Computed values

According to RPBE//r2SCAN+rVV10, the etch step (*NH)3SiF + HF(g) + H2O(g) → (*NH)2SiF2 + *NH2 + H2O(g) (HF breaking the Si-N back bond, with H2O as the proton's relay; NH in place of three of the site's O neighbours) on α-cristobalite SiO2(101) with 4.9 single silanols per nm² (1.63 nm² cell) (remark: r2SCAN+rVV10 missed its lab check on barriers; a lower path may exist) has a reaction barrier with respect to the adsorbed reactant of 1.39 eV, a TS energy relative to separated reactants of 0.69 eV and a reverse activation energy from an intermediate of 1.09 eV.
At the HSE06 on r2SCAN geometries level, a Zn atom (bonded to 4 O; 3.57 Å from the defect) at an O vacancy holding one H (charge -1; as H on metal; the missing O was bonded to 1 In, 1 Ga and 1 Zn; nearest metals In at 1.5 Å, Ga at 1.6 Å, Ga at 2.6 Å, Ga at 3.5 Å and Ga at 3.6 Å) in a-InGaZnO<sub>4</sub> (remark: such values missed their lab check; a learned potential made the glass; the structure isn't a minimum in HSE06; metals trap two of the electrons, and in HSE06 such forms are almost never as stable as charge +1) shows a C_Q(⁶⁷Zn) of 22.6 MHz.